Computed values

As1 B1 Mo7 O48 Si15 (space group P1, no. 1) was studied in r2SCAN+U, where its Young's modulus (Y) equals 155 GPa. Within r2SCAN meta-GGA, NbMnSb (space group P4/nmm) is found to have a Young's modulus (Y) of 81 GPa.